We ran DFT (PBEsol) on rock-salt scandium bismuthide and found that its electrical resistivity due to phonon scattering at room temperature along the least resistive direction, with spin-orbit interaction is 22.40 μΩ cm, its ratio of the largest to the smallest principal resistivity with spin-orbit coupling (SOC) is 1.00, its electrical resistivity due to phonon scattering at 77 K in the Ziman approximation, with spin-orbit interaction is 3.63 μΩ cm, its phonon-limited temperature coefficient of resistivity α (300 K, SOC included) is 0.361 % per K, its Drude scattering time τ at room temperature (with SOC) is 27.8 fs and its ħω_p (PBEsol+SOC) is 2.80 eV.

We ran DD-r2SCANH with spin-orbit coupling on ZnGa2GeP4 (I-42m) and found that its calculated bandgap energy is 2.06 eV.

When kesterite copper zinc germanium sulfide is calculated with hybrid DFT (HSE06), the enthalpy of formation is -0.59 eV/atom.

When Zr2B2C (R-3m) is calculated with DFT (PBEsol), the resistivity of a square wire of width 8 nm at room temperature is 35.3 μΩ cm.